Computed values

At the r²SCAN level, GeZr (Pnma) shows a calculated VBM–CBM gap of 0.00 eV. Experimentally, it has a band gap of 0 eV (metallic, no gap).

At the r²SCAN level, CaP₃ (P-1) (remark: without LO-TO splitting) shows a highest-frequency Γ mode without LO–TO splitting of 462 1/cm.

According to r²SCAN, AlO₆Y₃ (Cmc2₁) (at 300 kelvin) has a phononic part of the thermal conductivity for heat flow along the crystallographic a axis of 5.3 W/mK, a lattice thermal conductivity along the b axis of 4.0 W/mK and a lattice thermal conductivity along the c axis of 6.6 W/mK.

According to r2SCAN+U, MnNa₂O₇P₂ (P-1) has a mean phonon frequency ⟨ω⟩ for Na atoms of 164 1/cm, a mean phonon frequency ⟨ω⟩ for Mn atoms of 190 1/cm, a mean phonon frequency ⟨ω⟩ for P atoms of 639 1/cm and a mean phonon frequency ⟨ω⟩ for O atoms of 496 1/cm.